Formula & Symmetry & Case & Functional & Remark & Result \\
\hline
Al2O3/In0.5Ga0.5As(110) & - & As atom (bonded to 2 Ga at 2.42 to 2.54 Å, 1 Al at 2.51 Å and 1 In at 2.62 Å; 1.5 Å from the defect's centre; 0.7 Å into the In0.5Ga0.5As from the interface) at an As dangling bond (backed by two Ga and one In) with added F (charge -2; 0.7 Å into the amorphous Al2O3 from the interface) in a stack & r2SCAN ΔSCF on HSE06 geometries & atoms' shifts narrowly missed their lab check; one small model of the interface; the alloy is an ordered stand-in; the passivant doesn't stay bonded at the defect; the defect has rebonded away from its first site & core-level As 3d binding-energy shift (relative to the mean line inside the In0.5Ga0.5As without the defect) -0.57 eV \\
4H-silicon carbide & #186 & complex of substitutional As on the Si site and substitutional F on the C site (As_Si–F_C), 4H polytype, charge +2, on the C site with 4 Si at 1.89 Å and the Si site with 4 C at 1.89 to 1.90 Å, atom: As with 3 C at 1.95 to 1.98 Å, part of the defect & r2SCAN ΔSCF & such values missed their lab check & core-level As 3d binding-energy shift (relative to As on Si's site at charge +1) -1.16 eV; initial-state part of the As 3d shift (relative to As on Si's site at charge +1) -1.14 eV; final-state (screening) part of the As 3d shift (relative to As on Si's site at charge +1) -0.02 eV \\
c-boron arsenide & - & complex of substitutional C on the As site and a H interstitial defect (C_As–H_i), charge 0, atom: As with 4 B at 2.04 to 2.08 Å, 2.7 Å from the defect & r2SCAN ΔSCF & such values missed their lab check; one k-point can split like atoms by about 0.3 eV & core-level As 3d binding-energy shift (relative to the perfect crystal) 0.14 eV; initial-state part of the As 3d shift (relative to the perfect crystal) 0.14 eV; final-state (screening) part of the As 3d shift (relative to the perfect crystal) 0.00 eV \\